formula, space group, system, theory, result
CsBiF₆, "R3̄, rhombohedral", "(112̄0) surface, 8.0 Å film", HSE06@PBE, ionization potential 11.55 eV
ordered As₂Te₀.₅Se₂.₅, -, two-dimensional crystal, PET-OMAD-S (machine-learned potential), mixing energy relative to isostructural As₂Se₃ and As₂Te₃ sheets 5.455 meV/atom